DFT results

LaAgZn2 (R3m) was studied in MACE-MPA-0 (machine-learned potential), where its E_f equals -0.3 eV per atom.

Within r²SCAN-L, TaSi3CGe3 (R3m) (remark: doubtful: it includes the strain energy of another functional's geometry) is found to have an E_f of 0.2 eV per atom.

Within r²SCAN, BaYZnAg3 (Cc) is found to have an E_f of -0.2 eV per atom.

Within r²SCAN, Au2Al2STeSe2 (C2) is found to have an E_f of -0.6 eV per atom.

NbCu2Pt (P4/mmm) was studied in TM, where its E_f equals 0.0 eV per atom.

KLiHgF6 (P312) was studied in LDA, where its E_f equals -2.1 eV per atom.

Within r²SCAN+rVV10, ScFe (Pm-3m) is found to have an E_f of 0.1 eV per atom.

Within r²SCAN+rVV10, Mg5HgSe4Te2 (P3m1) is found to have an E_f of -1.1 eV per atom.

Sr4PbTe5 (I4/m) was studied in SOGGA11, where its E_f equals -1.5 eV per atom.

Cu2GaAlS4 (I-42m) was studied in PBEsol, where its E_f equals -0.7 eV per atom.

Within PET-MAD-S 1.6 (machine-learned potential), Nb4CN2 (I-4m2) is found to have an E_f of -1.0 eV per atom.

silicon monophosphide (P-3m1) was studied in RPA@r²SCAN, where its E_f equals -0.2 eV per atom. Measurements on SiP (Cmc21) find a formation enthalpy of -15 kcal/mol, or -0.325 eV/atom.

CaPb2Br6 (R-3m) was studied in optB88-vdW, where its E_f equals -1.6 eV per atom.

Within LAK, Pt2CuAl (P4/mmm) is found to have an E_f of -0.7 eV per atom.

Rh2NiAl (P4/mmm) was studied in RPA@r²SCAN, where its E_f equals -0.5 eV per atom.

Within rev-vdW-DF2, CaGaN (P4/mmm) is found to have an E_f of -0.6 eV per atom.

Within PBEsol, eitelite Na2MgC2O6 is found to have an E_f of -2.0 eV per atom.

Cd2Cu2SiGe (P-6m2) was studied in HSE06, where its E_f equals 0.2 eV per atom.

SrPbF4 (R-3m) was studied in PET-MAD-S 1.6 (machine-learned potential), where its E_f equals -3.4 eV per atom.

Zn5S2Se2Te (R3m) was studied in MACE-MPA-0 (machine-learned potential), where its E_f equals -0.7 eV per atom.

Within r²SCAN+SOC, dilanthanum triselenide (R-3c) is found to have an E_f of -2.3 eV per atom. In the lab, La2Se3 (I-43d) shows a formation enthalpy of -933.5 kJ/mol.

Within LDA, MgSbS2Br (C2/m) (remark: doubtful: it includes the strain energy of another functional's geometry) is found to have an E_f of -1.1 eV per atom.

Within SCAN, Ba3PdAs4 (Immm) (remark: doubtful: it includes the strain energy of another functional's geometry) is found to have an E_f of -1.1 eV per atom.

Within PBEsol, Al4PAs2Sb (I-42m) is found to have an E_f of -0.4 eV per atom.